At the r²SCAN level, a random alloy of ScNb0.75Ta0.25O4 (P2/c) shows an energy of mixing of 0.0 meV per atom, an interaction parameter Ω of -0.001 eV per shared site, a ρ_calc of 5.32 g/cm3 and a relative excess volume V^E/V_Vegard of 0.0 %.
According to r2SCAN with HSE06 band edges, nitrogen on the gallium site in ordered Ga0.125Al0.875N (Cm, #8) has a full width at half maximum of the emission band at 300 K for hole capture at charge -1 of 0.64 eV.
According to r²SCAN, a neutral Ag vacancy in SrAgTeF (P4/nmm) (Ag-rich) has a formation energy before geometry optimization of 0.72 eV.
According to r²SCAN, boron interstitial migration in zinc-blende indium phosphide (F-43m, #216) (singly positive) has a migration barrier in all three dimensions of 0.77 eV.